Simulation summary

crystal  symmetry  method  result
CuGaGe  F-43m  r²SCAN  average volume per atom 16.3 Å³ per atom
orthorhombic strontium bismuth titanate  Cmc2_1  r²SCAN  Bi 6s electron count per atom (filled states) 1.8; VBM-referenced center of mass of the occupied Bi 6s partial DOS -8.00 eV; Bi 6p electron count per atom (filled states) 1.3; VBM-referenced center of mass of the occupied Bi 6p partial DOS -3.52 eV; Ti 3d electron count per atom (filled states) 2.0; VBM-referenced center of mass of the occupied Ti 3d partial DOS -3.12 eV
CsPaCl6  F-43m  r2SCAN+rVV10  Bader partial charge averaged over Cs sites 0.89 e; Bader partial charge averaged over Pa sites 2.66 e; Bader partial charge averaged over Cl sites -0.59 e
triclinic C17H16F2O2  P-1  r2SCAN+rVV10  electron effective mass m* 9.00 m₀
ZrRhSn  P-62m  r²SCAN  incompressibility 157 GPa
trigonal LaK3Sb2O6  P-3m1  HSE06  theoretical energy gap 4.06 eV
hexagonal Zn2PdSr2P3  P6_3/mmc  r²SCAN  hyperbolic spectral bandwidth Δ(ħω) 0.44 eV; average interband contribution to Im(ε) in the 800–2500 nm range 3.5
monoclinic lithium chromium pyrophosphate  C2  HSE06  theoretical direct band gap 5.07 eV